Within r2SCAN and r2SCAN+rVV10, cadmium diarsenide (space group I4₁22) is found to have an ordinary refractive index of 3.416 and an index of refraction for c-polarized light of 3.744.
BaSi₆ON₈ (space group Imm2) was studied in r2SCAN meta-GGA, where its index of refraction for a-polarized light equals 1.986, its n (E ∥ b) equals 1.992 and its index of refraction for c-polarized light equals 2.001.
Hf2ZrNi4Sb4 (space group I-42m) was studied in r2SCAN meta-GGA, where its ordinary refractive index equals 4.210 and its index of refraction for c-polarized light equals 4.156.
Within r2SCAN meta-GGA, Na₃Sr(CO₃)(PO₄) (space group P2₁) is found to have a n (E ∥ b) of 1.533, a n for E ∥ (θ = 7° from z, φ = 0° from x) of 1.562 and a n for E ∥ (θ = 83° from z, φ = 180° from x) of 1.570. Experiment gives it a refractive index of 1.564 (crawfordite, at 589 nm, middle principal value, natural sample, about 0.81 Sr per formula).